DFT results

NbWSe4 (space group P-6m2) (-3.6% biaxial strain in the (0001) plane) was studied in WC, where its density of states within about 0.2 eV of the Fermi level equals 0.535 states/eV per atom.

cubic WSi<sub>2</sub> (space group Fm-3m) was studied in DFT (r2SCAN), where its density of states within about 0.2 eV of the Fermi level equals 0.708 states/eV per atom, its mean Fermi velocity equals 5.350 10⁵ m/s and its energy relative to the P6222 structure equals 825.9 meV/atom.

Within DFT (PBE), NiSi (space group P63/mmc) (started as NiAs type) is found to have a density of states within about 0.2 eV of the Fermi level of 0.419 states/eV per atom.

Within DFT (r2SCAN), trigonal HgSiN<sub>2</sub> (space group P3m1) (at a pressure of 10 GPa) (remark: doubtful) is found to have a density of states within about 0.2 eV of the Fermi level of 0.051 states/eV per atom.

monoclinic Ni<sub>2</sub>CoHfSi<sub>4</sub> (space group Pm) (+2% strain applied along the [100] axis) was studied in WC, where its density of states within about 0.2 eV of the Fermi level equals 0.416 states/eV per atom.

rhombohedral AlY<sub>3</sub>N<sub>4</sub> (space group R-3m) (at the lattice parameters of Sc<sub>3</sub>AlN<sub>4</sub>) was studied in DFT-LDA (remark: doubtful), where its density of states within about 0.2 eV of the Fermi level equals 0.028 states/eV per atom.

Within DFT-LDA, cubic LaTiO3 (space group Pm-3m) is found to have a density of states within about 0.2 eV of the Fermi level of 0.419 states/eV per atom.

trigonal InNaI<sub>4</sub> (space group P3m1) was studied in LDA+SOC, where its density of states within about 0.2 eV of the Fermi level equals 0.554 states/eV per atom.

VWO4 (space group Cmmm) (at 5 GPa) was studied in DFT-LDA, where its density of states within about 0.2 eV of the Fermi level equals 0.540 states/eV per atom and its largest spin moment on one atom equals 0.001 μB.

Within rSCAN, tetragonal VMnLa<sub>2</sub>O<sub>6</sub> (space group P4/mmm) is found to have a density of states within about 0.2 eV of the Fermi level of 0.287 states/eV per atom, a spin polarisation near the Fermi level of 99.92 % and a largest spin moment on one atom of 3.766 μB.

cubic ZnAg<sub>3</sub> (space group Pm-3m) (at the lattice parameters of Hg<sub>3</sub>Zn) was studied in DFT (PBEsol), where its density of states within about 0.2 eV of the Fermi level equals 0.346 states/eV per atom.

Within DFT (PBEsol), hexagonal CuCo (space group P6<sub>3</sub>/mmc) is found to have a density of states within about 0.2 eV of the Fermi level of 0.986 states/eV per atom, a mean Fermi velocity of 3.263 10⁵ m/s, a spin polarisation near the Fermi level of -64.86 % and a largest spin moment on one atom of 1.505 μB.

monoclinic WTaZrSi<sub>6</sub> (space group P2) was studied in DFT (PBE), where its density of states within about 0.2 eV of the Fermi level equals 0.303 states/eV per atom.

hexagonal Fe<sub>3</sub>Mn (space group P-6m2) was studied in DFT (r2SCAN), where its density of states within about 0.2 eV of the Fermi level equals 1.151 states/eV per atom and its mean Fermi velocity equals 3.266 10⁵ m/s.

Within SCAN, orthorhombic Ga<sub>2</sub>NbTi (space group Pmmm) ((001) biaxial strain, ε = -0.75%) is found to have a density of states within about 0.2 eV of the Fermi level of 0.431 states/eV per atom, a mean Fermi velocity of 5.264 10⁵ m/s, an energy relative to the unstrained cell of 1.384 meV/atom and a mean in-plane stress, positive in tension of -2.149 GPa.

rhombohedral Nb<sub>3</sub>HfN<sub>4</sub> (space group R-3m) (at a pressure of 4 GPa) was studied in DFT (PBEsol), where its density of states within about 0.2 eV of the Fermi level equals 0.389 states/eV per atom.

Within DFT (PBEsol), trigonal PtTiSe<sub>2</sub>Te<sub>2</sub> (space group P-3m1) (at a pressure of 4 GPa) is found to have a density of states within about 0.2 eV of the Fermi level of 0.619 states/eV per atom and a largest spin moment on one atom of 0.000 μB.

orthorhombic HfTaSi<sub>2</sub> (space group Pmmn) (at the lattice parameters of ZrHfSi<sub>2</sub>) was studied in DFT (PBEsol), where its density of states within about 0.2 eV of the Fermi level equals 0.469 states/eV per atom.

PrCu3C2 (space group P6/mmm) was studied in DFT (PBE) (remark: doubtful), where its density of states within about 0.2 eV of the Fermi level equals 1.477 states/eV per atom.

Within DFT (PBEsol), NiAs-type TiS (+1.6% strain applied along the [0001] axis) is found to have a density of states within about 0.2 eV of the Fermi level of 0.506 states/eV per atom, an energy relative to the unstrained cell of 2.419 meV/atom and a uniaxial stress, positive in tension of 4.104 GPa.

tetragonal Pb<sub>2</sub>SnCGe<sub>2</sub> (space group I-4m2) was studied in DFT (r2SCAN), where its density of states within about 0.2 eV of the Fermi level equals 0.231 states/eV per atom.

Within DFT (PBEsol), tetragonal Ga<sub>2</sub>Au (space group P4/mmm) is found to have a density of states within about 0.2 eV of the Fermi level of 0.317 states/eV per atom.

Within DFT-LDA, CrS (space group P63/mmc) is found to have a density of states within about 0.2 eV of the Fermi level of 1.204 states/eV per atom, a mean Fermi velocity of 1.841 10⁵ m/s and a largest spin moment on one atom of 1.512 μB. When CrS (C2/c) is measured, the ordered moment is 3.4 μB (for Cr, 77 K).

Within DFT (PBEsol), GdZnTl (space group P63/mmc) (+1.6% biaxial strain in the (0001) plane, other dimensions held) (remark: doubtful) is found to have a density of states within about 0.2 eV of the Fermi level of 0.625 states/eV per atom, a spin polarisation near the Fermi level of -34.42 % and an energy relative to the unstrained cell of 5.935 meV/atom.